Compound, Symmetry, System, Functional, Net spin moment of the cell [μB], Largest spin moment on one atom [μB]
Mg₂Zn₃O₅ (magnesium zinc oxide), R3m, "Vac_Zn× (site 2 of 3), calculated in a cell of 30 atoms", r²SCAN, 2, 0.366